First-principles data

crystal & symmetry & case & functional & mobility of electrons in the photodiode [cm²/(V s)] & mobility of holes in the photodiode [cm²/(V s)] \\
\hline
BaO (barium oxide) & P6_3/mmc, hexagonal & wavelength: 248, thickness: 2000, diameter: 80, bias: 5, gap: HSE06, bands: semilocal & AMSET (on r2SCAN's bands) & 41.9 & 5.5 \\
HgZn2Te3 & Imm2, orthorhombic & wavelength: 670, thickness: 2500, diameter: 30, bias: 5, gap: HSE06, bands: semilocal & AMSET (on r2SCAN's bands) & 1000.3 & 55.9 \\
Mg4CdS5 & I4/m & wavelength: 248, thickness: 2000, diameter: 50, bias: 3, gap: HSE06, bands: semilocal & AMSET (on r2SCAN's bands) & 58.5 & 7.2 \\
InAl4Bi2Sb3 & I-4m2, tetragonal & - & AMSET (on HSE06's bands) & 1111.1 & 618.9 \\
Bi2SnS4 & R-3m, rhombohedral & wavelength: 940, thickness: 800, diameter: 10, bias: 2.8, gap: HSE06, bands: hse06 & AMSET (on HSE06's bands) & 64.3 & 17.0 \\
ordered K0.5Na0.5InO2 & R-3m, rhombohedral & wavelength: 248, thickness: 2000, diameter: 50, bias: 3, gap: HSE06, bands: semilocal & AMSET (on r2SCAN's bands) & 127.2 & 4.7 \\
TlCa2SbO6 & P2_1/c, monoclinic & wavelength: 266, thickness: 1000, diameter: 30, bias: 2, gap: HSE06, bands: semilocal & AMSET (on r2SCAN's bands) & 44.3 & 1.9 \\
CuSCN (copper(I) thiocyanate) & P6_3mc, hexagonal & - & AMSET (on r2SCAN's bands) & 15.0 & 16.6 \\